First-principles data

crystal; symmetry; system; theory; remark; isotropic ¹³⁹La hyperfine coupling a [MHz]; axial ¹³⁹La hyperfine coupling b (A∥ = a + 2b) [MHz]
hexagonal La2O3; P-3m1; Hf on La's site next to a vacancy of La, charge -1, spin 1/2, about C1 symmetry, nucleus: La with 7 O at 2.38 to 2.79 Å, 2.57 Å from the atom with the most spin; PBEsol on HSE06 geometries; "this charge is never the stable one; not fully relaxed; the isotropic part lacks core polarization"; -10.7; 1.39